Simulation summary

rhombohedral Cu2Pt2Co (space group R-3m, rhombohedral), (10-11) surface, 4.6 Å thin film by r2SCAN meta-GGA => electron work function 5.07 eV
rhombohedral Al5Mo (space group R-3c, rhombohedral) by GGA-PBEsol => DOS within ~0.4 eV of E_F 0.275 states/eV per atom
monoclinic CoFeB2 (space group P2_1/c, monoclinic) by PET-OMat-S (machine-learned potential) => Θ_D (elastic) 752.0 K
orthorhombic Ni10ScLa (space group Pmmm, orthorhombic), neutral Ni vacancy (site 2 of 5), 24-site supercell, all Δμ = 0 relative to the elemental phases by r2SCAN+rVV10 (remark: doubtful: it includes the strain energy of another functional's geometry) => formation energy E_f 1.65 eV
orthorhombic Au2BaSiSe4 (space group I222, orthorhombic), (001) surface, 12.4 Å thin film by PBEsol+D3(BJ) (remark: doubtful: it includes the strain energy of another functional's geometry) => surface formation energy 0.56 J/m^2
monoclinic Sn3Ge4S3Te4 (space group Cm, monoclinic), neutral S on the Te site (site 3 of 4), 42-site supercell, all Δμ = 0 relative to the elemental phases by GGA-PBEsol => formation energy E_f -0.26 eV
monoclinic AlInPSb (space group Cc, monoclinic), (010) surface, 17.0 Å thin film by DFT-LDA (remark: doubtful: it includes the strain energy of another functional's geometry) => surface formation energy 0.72 J/m^2
tetragonal Mg3Si2 (space group P4_32_12, tetragonal), (100) surface, 5.2 Å thin film by GGA-PBEsol => electron work function 3.84 eV
tetragonal Pd2CoFe (space group I4/mmm, tetragonal), neutral Fe vacancy, 32-site supercell, all Δμ = 0 relative to the elemental phases by GGA-PBEsol => formation energy E_f 1.68 eV
orthorhombic MgCaS2 (space group Cmcm, orthorhombic) by rev-vdW-DF2 (remark: doubtful) => hole conductivity effective mass (directional harmonic mean) 0.520 m_e
tetragonal CuAg3La4 (space group P4/mmm, tetragonal) by r2SCAN meta-GGA => average volume per atom 26.8 Å3/atom
NaSbS2, (001)-oriented film, thickness ≈ 11 Å, Ag substituted for the outermost Na by BEEF-vdW => electron affinity (EA) 4.84 eV